DFT results

Task: estimate the r²SCAN result for Sc8ZrN6 in C2/m.
Answer: first-stage gravimetric Cu uptake capacity 4.0 %

Q: What does r2SCAN+rVV10 with HSE06 band edges give for Cmcm Zr3AlN(001) on Imma Zn2SnO4(010) [spinel (110)] (remark: this method failed a lab check: a barrier's change between two metals on one substrate)?
A: The Schottky barrier height for electrons is -0.115 eV and the Schottky barrier height for holes is 2.93 eV.

Q: What does r2SCAN+rVV10 give for CuBS2 (101) [I-42d] with a SrO (100) [Fm-3m] overlayer?
A: The interfacial work of separation is 0.943 J/m², the shortest interfacial contact distance is 1.91 Å and the interfacial dipole energy is -1.99 eV.

Q: What does r2SCAN+rVV10 give for BaTiO3 (11-20) [R3m] with a FePt (001) [P4/mmm] overlayer (remark: this method failed a lab check: work of separation)?
A: The interfacial work of separation is 1.19 J/m².

Q: What does r2SCAN+rVV10 with HSE06 band edges give for a film of SrCN2 (01-12) [R-3m] on Ge (110) [Fd-3m], coincidence cell 2?
A: The valence-band offset (SrCN2 minus Ge) is -2.62 eV and the conduction-band offset (SrCN2 minus Ge) is 1.11 eV.

Task: estimate the r2SCAN+rVV10 with HSE06 band edges result for the Cu (111)/B-type pentoxide-structured Ta2O5 (100) interface.
Answer: Schottky barrier height for electrons 0.592 eV

Task: estimate the r2SCAN+rVV10 result for CaF2 (110) [Fm-3m] with a TaB2 (10-11) [P6/mmm] overlayer (remark: this method failed a lab check: work of separation).
Answer: interfacial work of separation 0.704 J/m²

Task: estimate the r2SCAN+rVV10 result for the Zn (0001)/rock salt-structured TiN (110) interface.
Answer: interfacial work of separation 2.22 J/m², adhesion energy Wad (capped at twice the metal's surface energy) 1.15 J/m², contact angle 0 ° and equilibrium interfacial distance d0 2.24 Å

Q: What does r2SCAN+rVV10 give for Nd2O2Se (01-11) [P-3m1] with an Al (100) [Fm-3m] overlayer (remark: this method failed a lab check: work of separation)?
A: The interfacial work of separation is 0.911 J/m².

Q: What does r2SCAN+rVV10 give for SrF2 (110) [Fm-3m] with a SnO2 (100) [P42/mnm] overlayer?
A: The interfacial work of separation is 0.707 J/m², the shortest interfacial contact distance is 2.02 Å and the interfacial dipole energy is 2.17 eV.

Q: What does r2SCAN+rVV10 give for In4Sn3O12 (001) [P-1] with a BaMg2Bi2 (0001) [P-3m1] overlayer?
A: The interfacial work of separation is 2.26 J/m², the shortest interfacial contact distance is 1.93 Å and the interfacial dipole energy is -2.07 eV.

Q: What does r2SCAN+rVV10 with HSE06 band edges give for Pmn21 Ag3PS4(100) on Fddd Sc2Te3(001)?
A: The valence-band offset (Ag3PS4 minus Sc2Te3) is -2.22 eV and the conduction-band offset (Ag3PS4 minus Sc2Te3) is -0.256 eV.